Compound  Method  Result
Al(C2H5)F2/CoAl(110) with mixed Al/Co termination  rev-vdW-DF2  adsorption-induced change in zero-point energy 0.01 eV; net Bader charge of the adsorbate -0.37 e; Δφ on adsorption at 0.91 nm² per adsorbate -0.01 eV; largest harmonic frequency of the adsorbed species 2979 cm^-1
surface-bound Al(N(CH3)2)Cl2 on Al3Ta (110), Al-terminated  rev-vdW-DF2  adsorption-induced change in zero-point energy 0.02 eV; net Bader charge of the adsorbate -0.92 e; Δφ on adsorption at 1.4 nm² per adsorbate 0.10 eV; largest harmonic frequency of the adsorbed species 3002 cm^-1
CH3CH(OH)CH2NCH2 adsorbate on Ni-terminated δ-Ni2Si(100) (lattice axes b < a < c)  rev-vdW-DF2  adsorption-induced change in zero-point energy 0.05 eV; net Bader charge of the adsorbate 0.00 e; Δφ on adsorption at 1.05 nm² per adsorbate -1.45 eV; largest harmonic frequency of the adsorbed species 3457 cm^-1
HBr adsorbed on the Si-terminated (10-11) surface of hexagonal MoSi2  rev-vdW-DF2  adsorption-induced change in zero-point energy 0.02 eV; net Bader charge of the adsorbate -0.07 e; Δφ on adsorption at 1.07 nm² per adsorbate 0.22 eV; largest harmonic frequency of the adsorbed species 2174 cm^-1